Relaxed structures from a DFT study of Ta on Si's site at the Lomer edge dislocation in Si (Fd-3m)

They can include metastable forms and reference structures, such as a clean host or a free molecule. Learned potentials proposed many of the starting structures, and made any amorphous part.

The defect in the dipole's cell (Si559Ta, net moment 1 μB), relaxed in r2SCAN:
560
Lattice="19.118 -19.3038 -1.9265 19.1181 19.3038 1.9234 0 0 15.3992" pbc="T T T"
Si 19.183 -17.246 -0.003
Si 21.203 -15.864 -0.003
Si 17.37 -15.84 -0.003
Si 15.889 -11.673 -0.003
Si 19.622 -11.734 -0.003
Si 23.463 -11.729 -0.003
Si 12.112 -11.563 -0.004
Si 25.444 -10.367 -0.003
Si 14.038 -10.296 -0.003
Si 17.781 -10.308 -0.003
Si 21.547 -10.339 -0.003
Si 8.274 -6.468 -0.002
Si 12.116 -6.47 -0.002
Si 15.833 -6.301 -0.002
Si 19.553 -6.163 -0.002
Si 23.409 -6.149 -0.003
Si 27.358 -6.039 -0.003
Si 31.282 -6.047 -0.003
Si 10.196 -5.235 -0.002
Si 6.492 -5.018 -0.002
Si 13.902 -5.02 -0.002
Si 17.589 -4.805 -0.002
Si 21.422 -4.767 -0.002
Si 25.307 -4.73 -0.003
Si 33.337 -4.74 -0.003
Si 29.329 -4.589 -0.003
Si 9.012 -1.236 -0.002
Si 11.398 -1.24 -0.001
Si 5.409 -0.761 -0.001
Si 15.014 -0.754 -0.002
Si 26.76 -0.763 -0.002
Si 1.535 -0.705 -0.001
Si 18.954 -0.654 -0.002
Si 35.897 -0.665 -0.004
Si 31.955 -0.562 -0.004
Si 23.174 -0.298 -0.003
Si 23.165 -1.9 1.847
Si 18.841 -18.59 1.923
Si 17.567 -14.483 1.921
Si 21.385 -14.493 1.922
Si 19.521 -13.103 1.921
Si 23.388 -13.133 1.921
Si 15.816 -12.987 1.922
Si 10.188 -9.014 1.921
Si 14.046 -9.009 1.921
Si 17.788 -8.968 1.921
Si 21.552 -8.945 1.92
Si 25.447 -8.931 1.922
Si 29.312 -8.931 1.923
Si 8.26 -7.744 1.923
Si 12.121 -7.747 1.922
Si 15.892 -7.618 1.921
Si 23.472 -7.559 1.919
Si 19.636 -7.541 1.918
Si 27.378 -7.486 1.922
Si 10.2 -3.988 1.923
Si 6.588 -3.716 1.923
Si 13.817 -3.716 1.923
Si 17.42 -3.438 1.916
Si 21.299 -3.34 1.885
Si 25.193 -3.341 1.933
Si 33.468 -3.344 1.923
Si 29.355 -3.157 1.948
Si 8.512 -2.473 1.921
Si 11.891 -2.475 1.924
Si 4.987 -2.095 1.924
Si 15.42 -2.094 1.921
Si 19.235 -2.027 1.91
Si 35.569 -2.02 1.922
Si 31.572 -1.906 1.929
Si 7.932 1.898 1.923
Si 12.446 1.895 1.922
Si 3.928 2.025 1.924
Si 16.443 2.027 1.921
Si 20.283 2.069 1.91
Si 34.495 2.101 1.92
Si 27.558 2.38 1.893
Si 30.968 2.483 1.929
Si 10.188 3.11 1.922
Si 6.035 3.345 1.923
Si 14.337 3.345 1.923
Si 18.272 3.449 1.924
Si 25.619 3.648 1.887
Si 32.897 3.727 1.922
Si 29.232 3.949 1.894
Si 8.252 7.484 1.923
Si 12.126 7.482 1.924
Si 16.03 7.574 1.925
Si 19.862 7.581 1.926
Si 23.605 7.626 1.922
Si 27.363 7.741 1.921
Si 10.19 8.924 1.923
Si 14.052 8.934 1.924
Si 17.941 8.97 1.924
Si 21.716 8.99 1.923
Si 25.447 9.014 1.922
Si 29.299 9.006 1.921
Si 23.681 13 1.922
Si 16.11 13.14 1.924
Si 19.975 13.113 1.923
Si 18.111 14.501 1.923
Si 21.927 14.492 1.923
Si 27.142 -1.975 1.96
Si 23.888 2.093 1.974
Si 22.025 3.548 1.971
Si 19.191 -17.246 3.847
Si 21.208 -15.863 3.847
Si 17.381 -15.838 3.847
Si 15.889 -11.673 3.847
Si 19.622 -11.734 3.846
Si 23.462 -11.729 3.846
Si 12.108 -11.572 3.838
Si 25.444 -10.367 3.846
Si 14.034 -10.301 3.842
Si 17.78 -10.308 3.845
Si 21.546 -10.339 3.845
Si 8.275 -6.47 3.848
Si 12.114 -6.474 3.849
Si 15.833 -6.302 3.845
Si 19.559 -6.154 3.829
Si 23.4 -6.157 3.845
Si 10.196 -5.236 3.847
Si 6.493 -5.018 3.848
Si 13.9 -5.022 3.847
Si 17.589 -4.802 3.84
Si 21.428 -4.749 3.815
Si 25.298 -4.747 3.848
Si 33.336 -4.74 3.849
Si 9.005 -1.24 3.848
Si 11.388 -1.242 3.848
Si 5.408 -0.762 3.849
Si 14.983 -0.762 3.846
Si 1.535 -0.705 3.849
Si 18.859 -0.7 3.843
Si 22.734 -0.656 3.832
Si 35.896 -0.664 3.846
Si 26.666 -0.571 3.837
Si 31.954 -0.546 3.848
Si 7.543 0.547 3.848
Si 12.845 0.546 3.847
Si 3.599 0.671 3.849
Si 16.789 0.674 3.845
Si 20.663 0.728 3.837
Si 34.086 0.767 3.848
Si 30.487 1.238 3.85
Si 10.188 4.572 3.848
Si 6.162 4.743 3.848
Si 14.211 4.742 3.849
Si 25.577 4.978 3.828
Si 33.005 5.027 3.847
Si 29.276 5.204 3.827
Si 8.225 6.036 3.848
Si 12.149 6.035 3.849
Si 23.669 6.307 3.842
Si 27.359 6.441 3.83
Si 31.201 6.45 3.834
Si 21.721 10.326 3.847
Si 25.453 10.298 3.847
Si 14.057 10.367 3.85
Si 16.032 11.74 3.849
Si 19.876 11.746 3.848
Si 23.611 11.687 3.847
Si 22.118 15.848 3.848
Si 18.293 15.871 3.848
Si 20.308 17.254 3.847
Si 31.286 -6.054 3.857
Si 27.357 -6.045 3.851
Si 29.333 -4.604 3.863
Si 24.535 0.785 3.867
Si 28.104 1.223 3.855
Si 18.098 4.816 3.851
Si 21.875 4.871 3.888
Si 16.099 6.172 3.85
Si 19.937 6.236 3.866
Si 17.949 10.357 3.85
Si 12.133 11.814 3.851
Si 18.843 -18.59 5.772
Si 17.572 -14.481 5.772
Si 21.387 -14.492 5.772
Si 19.524 -13.101 5.772
Si 23.389 -13.132 5.771
Si 15.821 -12.985 5.774
Si 10.181 -9.03 5.772
Si 14.04 -9.017 5.771
Si 17.79 -8.963 5.766
Si 21.547 -8.947 5.77
Si 25.444 -8.932 5.772
Si 29.31 -8.932 5.774
Si 12.115 -7.757 5.771
Si 8.262 -7.746 5.773
Si 15.887 -7.622 5.769
Si 23.465 -7.563 5.769
Si 19.637 -7.533 5.76
Si 27.375 -7.489 5.774
Si 10.194 -3.99 5.773
Si 6.583 -3.717 5.773
Si 13.806 -3.721 5.772
Si 17.394 -3.453 5.77
Si 21.223 -3.421 5.767
Si 25.161 -3.346 5.77
Si 33.459 -3.34 5.772
Si 29.314 -3.12 5.772
Si 8.506 -2.474 5.772
Si 11.884 -2.477 5.773
Si 4.984 -2.095 5.774
Si 15.403 -2.096 5.771
Si 19.202 -2.043 5.769
Si 23.062 -2.007 5.766
Si 35.564 -2.018 5.771
Si 27.055 -1.904 5.773
Si 31.562 -1.896 5.773
Si 7.934 1.897 5.773
Si 12.448 1.895 5.772
Si 3.931 2.025 5.773
Si 16.449 2.024 5.772
Si 20.303 2.058 5.77
Si 24.093 2.103 5.789
Si 34.513 2.102 5.771
Si 27.61 2.469 5.774
Si 30.991 2.477 5.771
Si 10.19 3.11 5.773
Si 6.038 3.345 5.773
Si 14.341 3.343 5.773
Si 18.287 3.443 5.773
Si 22.104 3.473 5.778
Si 25.692 3.717 5.779
Si 32.914 3.724 5.771
Si 29.297 3.985 5.77
Si 8.251 7.483 5.773
Si 12.126 7.482 5.774
Si 16.031 7.574 5.775
Si 19.858 7.59 5.786
Si 23.614 7.624 5.769
Si 27.362 7.728 5.759
Si 10.19 8.924 5.774
Si 14.052 8.934 5.775
Si 17.938 8.975 5.78
Si 21.721 8.987 5.77
Si 25.453 9.013 5.771
Si 29.296 8.998 5.762
Si 23.682 12.999 5.772
Si 16.109 13.142 5.773
Si 19.977 13.113 5.773
Si 18.112 14.501 5.773
Si 21.928 14.492 5.772
Si 19.191 -17.246 7.697
Si 21.208 -15.863 7.697
Si 17.381 -15.838 7.697
Si 15.894 -11.666 7.698
Si 19.621 -11.733 7.697
Si 23.461 -11.729 7.697
Si 12.11 -11.57 7.708
Si 25.442 -10.367 7.697
Si 14.036 -10.298 7.703
Si 17.786 -10.297 7.698
Si 21.544 -10.338 7.697
Si 8.273 -6.47 7.698
Si 12.11 -6.476 7.695
Si 15.825 -6.308 7.696
Si 19.535 -6.18 7.697
Si 23.393 -6.164 7.697
Si 27.347 -6.038 7.697
Si 31.274 -6.04 7.697
Si 10.193 -5.236 7.698
Si 6.49 -5.019 7.698
Si 13.895 -5.025 7.696
Si 17.578 -4.81 7.696
Si 21.4 -4.791 7.697
Si 25.285 -4.74 7.697
Si 33.331 -4.737 7.697
Si 29.312 -4.578 7.697
Si 9.003 -1.241 7.697
Si 11.385 -1.243 7.698
Si 5.407 -0.762 7.698
Si 14.978 -0.763 7.697
Si 1.535 -0.705 7.699
Si 18.85 -0.704 7.698
Si 22.722 -0.663 7.697
Si 35.898 -0.664 7.696
Si 26.66 -0.553 7.697
Si 31.956 -0.545 7.697
Si 7.543 0.547 7.698
Si 12.842 0.546 7.698
Si 3.599 0.671 7.699
Si 16.785 0.672 7.697
Si 20.658 0.718 7.697
Si 24.527 0.766 7.698
Si 34.09 0.768 7.696
Si 28.115 1.236 7.697
Si 30.497 1.243 7.697
Si 10.189 4.571 7.698
Si 6.163 4.743 7.698
Si 14.215 4.74 7.698
Si 18.106 4.812 7.698
Si 21.917 4.828 7.698
Si 25.6 5.033 7.697
Si 33.01 5.027 7.697
Si 29.302 5.233 7.697
Si 8.226 6.035 7.698
Si 12.152 6.033 7.698
Si 16.105 6.169 7.698
Si 19.964 6.208 7.698
Si 23.673 6.316 7.697
Si 27.385 6.473 7.697
Si 31.222 6.469 7.697
Si 21.727 10.322 7.697
Si 25.457 10.296 7.697
Si 14.058 10.365 7.702
Si 17.943 10.367 7.699
Si 16.028 11.745 7.699
Si 19.879 11.744 7.698
Si 23.614 11.685 7.696
Si 12.134 11.809 7.704
Si 22.115 15.848 7.697
Si 18.288 15.872 7.698
Si 20.305 17.255 7.697
Si 18.841 -18.59 9.622
Si 17.567 -14.482 9.623
Si 21.385 -14.492 9.622
Si 19.521 -13.101 9.622
Si 23.387 -13.132 9.622
Si 15.818 -12.983 9.622
Si 10.188 -9.013 9.625
Si 14.047 -9.007 9.625
Si 17.792 -8.962 9.629
Si 21.548 -8.947 9.623
Si 25.444 -8.932 9.622
Si 29.311 -8.932 9.619
Si 8.26 -7.744 9.624
Si 12.122 -7.746 9.625
Si 15.893 -7.615 9.626
Si 23.466 -7.563 9.624
Si 19.639 -7.533 9.634
Si 27.375 -7.489 9.619
Si 10.194 -3.99 9.623
Si 6.583 -3.717 9.623
Si 13.806 -3.721 9.622
Si 17.393 -3.453 9.623
Si 21.223 -3.421 9.628
Si 25.161 -3.346 9.623
Si 33.459 -3.34 9.622
Si 29.315 -3.121 9.622
Si 8.506 -2.474 9.623
Si 11.884 -2.477 9.623
Si 4.984 -2.095 9.623
Si 15.403 -2.097 9.622
Si 19.201 -2.044 9.626
Si 23.062 -2.007 9.628
Si 35.564 -2.018 9.62
Si 27.056 -1.904 9.621
Si 31.562 -1.896 9.621
Si 7.934 1.897 9.623
Si 12.448 1.895 9.623
Si 3.931 2.025 9.623
Si 16.449 2.024 9.623
Si 20.303 2.058 9.625
Si 24.094 2.103 9.608
Si 34.513 2.102 9.62
Si 27.61 2.469 9.62
Si 30.991 2.477 9.623
Si 10.19 3.11 9.623
Si 6.037 3.345 9.623
Si 14.341 3.343 9.623
Si 18.287 3.443 9.623
Si 22.104 3.472 9.619
Si 25.691 3.717 9.615
Si 32.914 3.723 9.622
Si 29.296 3.985 9.623
Si 8.251 7.483 9.623
Si 12.127 7.48 9.623
Si 16.033 7.571 9.622
Si 19.86 7.59 9.61
Si 23.615 7.624 9.624
Si 27.363 7.73 9.634
Si 10.19 8.921 9.623
Si 14.055 8.928 9.622
Si 17.939 8.974 9.616
Si 21.722 8.987 9.624
Si 25.454 9.013 9.623
Si 29.298 9 9.63
Si 23.68 12.999 9.621
Si 16.105 13.144 9.624
Si 19.975 13.113 9.622
Si 18.109 14.501 9.622
Si 21.926 14.492 9.622
Si 19.183 -17.245 11.547
Si 21.203 -15.863 11.546
Si 17.37 -15.839 11.547
Si 15.889 -11.672 11.548
Si 19.622 -11.734 11.548
Si 23.462 -11.729 11.547
Si 12.112 -11.562 11.55
Si 25.444 -10.367 11.547
Si 14.038 -10.295 11.549
Si 17.781 -10.307 11.549
Si 21.546 -10.338 11.548
Si 8.274 -6.468 11.549
Si 12.117 -6.469 11.549
Si 23.4 -6.157 11.549
Si 31.287 -6.055 11.536
Si 27.357 -6.045 11.542
Si 10.196 -5.234 11.549
Si 6.492 -5.017 11.549
Si 13.902 -5.019 11.55
Si 25.298 -4.747 11.545
Si 33.337 -4.742 11.544
Si 29.334 -4.605 11.531
Si 9.005 -1.24 11.548
Si 11.388 -1.242 11.548
Si 5.408 -0.762 11.548
Si 14.983 -0.763 11.548
Si 1.535 -0.705 11.548
Si 35.896 -0.664 11.546
Si 31.954 -0.546 11.546
Si 7.543 0.547 11.548
Si 12.845 0.546 11.549
Si 3.599 0.671 11.548
Si 16.789 0.674 11.55
Si 24.536 0.785 11.529
Si 34.086 0.767 11.544
Si 28.104 1.223 11.538
Si 30.487 1.238 11.545
Si 10.188 4.571 11.548
Si 6.161 4.743 11.548
Si 14.211 4.741 11.548
Si 18.099 4.815 11.546
Si 21.876 4.871 11.509
Si 33.007 5.029 11.545
Si 8.225 6.035 11.548
Si 12.15 6.033 11.548
Si 16.1 6.171 11.547
Si 19.938 6.235 11.531
Si 21.722 10.326 11.547
Si 25.453 10.299 11.547
Si 14.058 10.364 11.544
Si 17.949 10.357 11.546
Si 16.032 11.739 11.546
Si 19.876 11.747 11.547
Si 23.611 11.687 11.547
Si 12.134 11.809 11.541
Si 22.115 15.848 11.547
Si 18.289 15.872 11.547
Si 20.305 17.255 11.547
Si 15.835 -6.299 11.552
Si 19.559 -6.153 11.565
Si 17.59 -4.8 11.555
Si 21.429 -4.749 11.58
Si 18.859 -0.7 11.552
Si 22.734 -0.656 11.562
Si 26.666 -0.572 11.558
Si 20.663 0.728 11.557
Si 25.579 4.981 11.565
Si 29.278 5.205 11.566
Si 23.67 6.307 11.551
Si 27.361 6.443 11.563
Si 31.203 6.451 11.558
Si 29.355 -3.158 13.445
Si 27.143 -1.976 13.435
Si 23.89 2.093 13.422
Si 22.025 3.546 13.427
Si 18.841 -18.591 13.472
Si 17.566 -14.483 13.472
Si 21.384 -14.493 13.471
Si 19.52 -13.103 13.472
Si 23.387 -13.133 13.471
Si 15.815 -12.988 13.472
Si 10.187 -9.014 13.473
Si 14.046 -9.008 13.473
Si 17.789 -8.967 13.474
Si 21.552 -8.945 13.473
Si 25.447 -8.931 13.472
Si 29.312 -8.931 13.471
Si 8.259 -7.743 13.473
Si 12.121 -7.747 13.473
Si 15.892 -7.618 13.473
Si 23.472 -7.559 13.474
Si 19.636 -7.541 13.477
Si 27.378 -7.486 13.471
Si 10.2 -3.988 13.473
Si 6.587 -3.715 13.474
Si 13.818 -3.714 13.474
Si 17.421 -3.437 13.479
Si 21.299 -3.339 13.51
Si 25.193 -3.341 13.46
Si 33.469 -3.345 13.47
Si 8.512 -2.472 13.474
Si 11.892 -2.474 13.473
Si 4.987 -2.095 13.473
Si 15.421 -2.092 13.474
Si 19.236 -2.026 13.486
Si 35.568 -2.02 13.47
Si 23.165 -1.9 13.547
Si 31.572 -1.907 13.464
Si 7.932 1.898 13.473
Si 12.447 1.895 13.474
Si 3.928 2.025 13.473
Si 16.443 2.026 13.475
Si 20.283 2.069 13.485
Si 34.496 2.101 13.471
Si 27.557 2.381 13.5
Si 30.969 2.485 13.463
Si 10.188 3.109 13.474
Si 6.035 3.345 13.473
Si 14.337 3.344 13.474
Si 18.273 3.448 13.473
Si 25.618 3.648 13.505
Si 32.898 3.728 13.469
Si 29.232 3.949 13.498
Si 8.251 7.484 13.473
Si 12.125 7.482 13.472
Si 16.03 7.574 13.471
Si 19.862 7.581 13.47
Si 23.606 7.626 13.471
Si 27.364 7.741 13.472
Si 10.19 8.924 13.472
Si 14.052 8.934 13.471
Si 17.941 8.97 13.472
Si 21.716 8.99 13.472
Si 25.447 9.014 13.472
Si 29.299 9.007 13.472
Si 23.681 13 13.472
Si 16.11 13.14 13.471
Si 19.975 13.113 13.472
Si 18.111 14.501 13.472
Si 21.927 14.492 13.472
Si 7.544 0.547 15.398
Si 12.86 0.548 15.398
Si 3.599 0.671 15.398
Si 16.831 0.681 15.398
Si 20.808 0.753 15.397
Si 34.083 0.763 15.395
Si 28.145 1.08 15.396
Si 30.534 1.255 15.396
Ta 25.221 1.369 15.399
Si 10.187 4.572 15.398
Si 6.161 4.743 15.397
Si 14.21 4.742 15.398
Si 18.095 4.818 15.397
Si 21.89 4.842 15.398
Si 25.58 5.011 15.396
Si 33.003 5.026 15.396
Si 29.283 5.228 15.396
Si 8.225 6.036 15.398
Si 12.149 6.035 15.398
Si 16.098 6.175 15.398
Si 19.948 6.22 15.397
Si 23.657 6.312 15.396
Si 27.366 6.465 15.396
Si 31.211 6.462 15.396
Si 21.721 10.326 15.397
Si 25.452 10.299 15.397
Si 14.057 10.367 15.397
Si 17.948 10.357 15.398
Si 16.032 11.74 15.397
Si 19.875 11.746 15.397
Si 23.61 11.687 15.396
Si 12.133 11.813 15.396
Si 22.118 15.848 15.397
Si 18.292 15.871 15.397
Si 20.307 17.254 15.397
